Cl8CsKV2 (R-3) / r2SCAN+U+rVV10 / volume: 30.5 Å3/atom
CoYZn (Pnma) / r²SCAN / volume: 18.0 Å3/atom
RuZn4Zr (F-43m) / r²SCAN / volume: 14.4 Å3/atom
AgMg3Sc4 (P4/mmm) / r²SCAN / volume: 22.3 Å3/atom
Nb2Ni12P7 (P-6) / r²SCAN / volume: 11.4 Å3/atom
Br2TeTl4 (I-42d) / r2SCAN+rVV10 / volume: 33.8 Å3/atom
Sn2YZn (P4/mmm) / r²SCAN / volume: 23.1 Å3/atom
KNiO4Pa (Imma) / r2SCAN+U / volume: 15.2 Å3/atom
Sm2Fe2O3Se2 (I4/mmm) / r²SCAN / volume: 16.4 Å3/atom
HfIrNi (P63/mmc) / r²SCAN / volume: 14.7 Å3/atom
Ga5HfZn2 (C2/m) / r²SCAN / volume: 16.7 Å3/atom
Hf2LaZn9 (R-3m) / r²SCAN / volume: 16.8 Å3/atom